Relaxed structures from a DFT study of Ge on Ga's site next to Li on Ga's site in GaN (P63mc)

They can include metastable forms, forms that only their symmetry keeps from distorting, and reference structures, such as a clean host or a free molecule. Many lattices were held, and may come from another functional. Learned potentials proposed many of the starting structures, and made any amorphous part.

A supercell with the defect (76 Ga, 1 Ge, 1 Li and 78 N atoms, charge -1), relaxed in r2SCAN:
156
Lattice="11.1438 -2.7574 5.1846 -1.592 -8.2721 10.3692 6.3679 -5.5148 -10.3692" pbc="T T T"
N 7.973 -6.442 -8.411
Ga 6.368 -7.346 -7.777
N 6.369 -7.353 -5.824
N 9.558 -7.352 -5.822
N 12.75 -7.353 -5.825
N 4.781 -4.594 -5.838
Ga 6.367 -9.19 -5.185
Ga 4.779 -6.423 -5.192
Ga 7.96 -6.425 -5.191
Ga 11.148 -6.431 -5.183
N 6.361 -9.194 -3.23
N 9.549 -9.193 -3.234
N 12.732 -9.191 -3.228
N 15.909 -9.198 -3.227
N 4.776 -6.434 -3.24
N 7.96 -6.438 -3.236
N 11.141 -6.438 -3.229
N 3.184 -3.677 -3.234
N 6.365 -3.693 -3.22
Ga 4.775 -10.116 -2.596
Ga 7.958 -10.109 -2.593
Ga 11.14 -10.111 -2.592
Ga 14.324 -10.113 -2.59
Ga 6.365 -7.352 -2.595
Ga 9.548 -7.356 -2.591
Ga 12.739 -7.349 -2.59
Ga 15.932 -7.334 -2.606
Ga 4.777 -4.597 -2.593
Ga 7.952 -4.599 -2.591
N 7.962 -10.112 -0.651
N 6.358 -7.362 -0.651
N 6.321 -12.838 -0.635
N 4.777 -10.179 -0.625
N 11.144 -10.11 -0.639
N 14.328 -10.111 -0.637
N 3.197 -7.365 -0.65
N 9.548 -7.355 -0.637
N 12.736 -7.353 -0.637
N 4.771 -4.596 -0.637
N 7.958 -4.602 -0.634
N 11.139 -4.598 -0.635
N 3.175 -1.828 -0.638
Ge 4.778 -11.952 0.034
Ga 7.966 -11.929 0.012
Ga 11.14 -11.947 0
Ga 14.328 -11.949 -0.001
Ga 9.55 -9.192 0.011
Ga 12.737 -9.19 0.002
Ga 4.775 -6.44 0.01
Ga 7.948 -6.444 0.01
Ga 11.142 -6.437 0.002
Ga 14.337 -6.428 -0.01
Ga 3.184 -3.676 0.003
Ga 6.366 -3.677 -0.005
Ga 9.549 -3.681 -0.001
Ga 1.588 -0.927 0.018
Ga 3.172 -9.193 0.058
Ga 6.382 -9.191 0.057
N 4.777 -12.042 1.856
N 3.118 -9.157 1.936
N 6.436 -9.157 1.934
N 9.557 -14.704 1.952
N 14.333 -11.954 1.955
N 7.965 -11.948 1.952
N 11.146 -11.95 1.951
N 9.576 -9.196 1.958
N 12.744 -9.194 1.953
N 1.59 -6.414 1.958
N 4.777 -6.431 1.955
N 7.966 -6.415 1.959
N 11.146 -6.433 1.956
N 3.188 -3.675 1.955
N 6.368 -3.673 1.952
N 9.554 -3.668 1.959
Ga 9.55 -12.862 2.593
Ga 12.735 -12.866 2.592
Ga 6.357 -12.85 2.581
Li 4.777 -10.091 2.592
Ga 7.932 -10.088 2.589
Ga 11.15 -10.111 2.598
Ga 14.335 -10.112 2.592
Ga 3.189 -7.389 2.586
Ga 6.363 -7.389 2.585
Ga 9.545 -7.357 2.589
Ga 12.739 -7.355 2.592
Ga 1.591 -4.592 2.594
Ga 4.777 -4.606 2.59
Ga 7.958 -4.593 2.591
Ga 11.143 -4.597 2.592
Ga 3.191 -1.84 2.594
Ga 6.369 -1.839 2.588
N 14.377 -15.593 4.548
N 6.363 -12.867 4.533
N 9.553 -12.868 4.545
N 12.735 -12.871 4.533
N 1.586 -10.109 4.55
N 7.97 -10.11 4.55
N 9.555 -7.35 4.547
N 12.74 -7.356 4.545
N 3.182 -7.347 4.55
N 6.374 -7.345 4.549
N 1.591 -4.592 4.549
N 4.78 -4.593 4.547
N 7.969 -4.579 4.548
N 11.145 -4.592 4.548
N 4.778 -10.113 4.615
N 11.154 -10.112 4.551
Ga 12.73 -14.688 5.195
Ga 11.146 -11.95 5.195
Ga 4.776 -11.908 5.172
Ga 7.952 -11.944 5.176
Ga 3.217 -9.209 5.158
Ga 6.34 -9.209 5.158
Ga 9.551 -9.195 5.185
Ga 12.75 -9.2 5.195
Ga 1.598 -6.439 5.178
Ga 4.778 -6.443 5.178
Ga 7.957 -6.434 5.181
Ga 11.147 -6.441 5.186
Ga 3.186 -3.677 5.182
Ga 6.368 -3.678 5.19
Ga 9.559 -3.681 5.2
N 12.731 -14.706 7.136
N 7.949 -11.953 7.136
N 11.122 -11.955 7.143
N 3.172 -9.185 7.146
N 6.378 -9.186 7.147
N 9.555 -9.19 7.141
N 1.585 -6.433 7.139
N 4.774 -6.433 7.14
N 7.958 -6.433 7.138
N 11.143 -6.427 7.138
Ga 4.776 -10.111 7.747
Ga 9.542 -12.867 7.776
Ga 12.765 -12.847 7.773
Ga 1.596 -10.108 7.771
Ga 7.957 -10.11 7.769
Ga 11.153 -10.114 7.767
Ga -0.005 -7.35 7.754
Ga 3.181 -7.356 7.77
Ga 6.367 -7.358 7.773
Ga 9.552 -7.351 7.77
N 4.773 -10.11 9.722
N 7.96 -10.114 9.731
N 11.145 -10.111 9.728
N 3.17 -7.351 9.731
N 6.365 -7.35 9.733
N 9.551 -7.351 9.726
Ga 11.148 -11.954 10.363
Ga 3.186 -9.192 10.367
Ga 6.364 -9.193 10.358
Ga 9.554 -9.192 10.352
N 11.139 -11.946 12.327
N 6.371 -9.192 12.319
N 9.553 -9.189 12.309
Ga 7.965 -10.103 12.937
